First-principles data

We ran DFT-LDA on Ir3NiSi2 (#115) and found that its density of states within about 0.4 eV of the Fermi energy is 0.644 states/eV per atom.
We ran r2SCAN meta-GGA on a Mn atom occupying a Ni lattice site (Mn_Ni) (site 1 of 2) in FePdNi6 (#187) (1 in 18) and found that its density of states within about 0.4 eV of the Fermi energy is 0.927 states/eV per atom, its spin polarization near the Fermi level is -67.20 %, its total spin magnetic moment of the cell is 26.22 Bohr magnetons and its largest local magnetic moment (spin contribution) is 3.678 Bohr magnetons.
We ran HSE06 hybrid DFT on NbTi3O8 (#12) and found that its density of states within about 0.4 eV of the Fermi energy is 0.396 states/eV per atom.
When a Cd atom occupying an Ag lattice site (Cd_Ag) (site 3 of 4) in Ag4Zn8Ga (#25) (6.25% Cd) is calculated with DFT (PBEsol), the density of states within about 0.4 eV of the Fermi energy is 0.254 states/eV per atom.
We ran r2SCAN meta-GGA on a neutral Mg-on-Sn antisite in Mg2Au4CuSn (R-3m) (32-atom cell) and found that its density of states within about 0.4 eV of the Fermi energy is 0.270 states/eV per atom.
We ran HSE06 hybrid DFT on a Mn atom occupying an Al lattice site (Mn_Al) in Nb2AlC MAX phase (#194) (1 in 8) and found that its density of states within about 0.4 eV of the Fermi energy is 0.310 states/eV per atom, its spin polarization near the Fermi level is 2.49 %, its total spin magnetic moment of the cell is 4.228 Bohr magnetons and its largest local magnetic moment (spin contribution) is 4.447 Bohr magnetons.
When P substituting for Pd in kotulskite (PdTe) (P63/mmc) (1 in 16) is calculated with optB88-vdW, the density of states within about 0.4 eV of the Fermi energy is 0.541 states/eV per atom.
When TaRhNi4 (#216) is calculated with DFT-LDA, the density of states within about 0.4 eV of the Fermi energy is 1.090 states/eV per atom.
We ran BLYP on tetragonal Pt3Al (#127) and found that its density of states within about 0.4 eV of the Fermi energy is 0.546 states/eV per atom.
When a neutral Zn vacancy defect (Vac_Zn) (site 3 of 4) in Mg3RhZn8 (#8) (36-atom cell) is calculated with r2SCAN meta-GGA (remark: doubtful: a label or description may not fit the structure that was computed), the density of states within about 0.4 eV of the Fermi energy is 0.255 states/eV per atom.
When Sc5RuPd4 (#123) is calculated with r2SCAN meta-GGA, the density of states within about 0.4 eV of the Fermi energy is 0.529 states/eV per atom.
When a neutral Cu-on-Ni antisite (site 2 of 3) in Ni5Cu3 (R-3m) (32-atom cell) is calculated with r2SCAN meta-GGA, the density of states within about 0.4 eV of the Fermi energy is 0.928 states/eV per atom, the spin polarization near the Fermi level is -57.41 %, the total spin magnetic moment of the cell is 9.127 Bohr magnetons and the largest local magnetic moment (spin contribution) is 0.566 Bohr magnetons.
We ran DFT (PBEsol) on ZrMnGa5 (#123) and found that its density of states within about 0.4 eV of the Fermi energy is 0.529 states/eV per atom, its spin polarization near the Fermi level is -29.50 % and its largest local magnetic moment (spin contribution) is 1.066 Bohr magnetons.
When a Cd atom occupying a Ga lattice site (Cd_Ga) in ordered Li2RhAl0.25Ga0.75 (#215) (1 in 6) is calculated with AM05, the density of states within about 0.4 eV of the Fermi energy is 0.329 states/eV per atom.
When YNiGa2 (#63) is calculated with vdW-DF3-opt2, the density of states within about 0.4 eV of the Fermi energy is 0.451 states/eV per atom.
When a W atom occupying a Ti lattice site (W_Ti) (site 3 of 4) in Ti5Nb3CN7 (#8) (1 in 10) is calculated with HSE06 hybrid DFT, the density of states within about 0.4 eV of the Fermi energy is 0.281 states/eV per atom.